Calculated properties

crystal	system	functional	remark	energy barrier of the proposed pathway from the adsorbed reactant [eV]
surface reaction Si3H8* → SiH3SiH2* + SiH3* over Si-terminated tetragonal MoSi2(112) pre-covered by 14.5 F atoms per square nanometre	1.24 nm² cell	r²SCAN+rVV10//rev-vdW-DF2	the same calculation in rev-vdW-DF2 missed its lab check on clean surfaces' barriers; the surface itself rearranges; the layer rearranges into a lower form than its reference; the layer has a lower arrangement that the search missed; counts from the reactant's rearranged layer; may include a further rebuilding of the surface; no saddle, and the path may rise further	2.79
the reaction cyclo[CH(O)CH2CH2CHCHCH2CH2CH]* → cyclo[CCH(O)CH2CH2CHCHCH2CH2]* + H* on Ir(100)	-	r²SCAN+rVV10//rev-vdW-DF2	the same calculation in rev-vdW-DF2 missed its lab check; no saddle was found on the path	0.00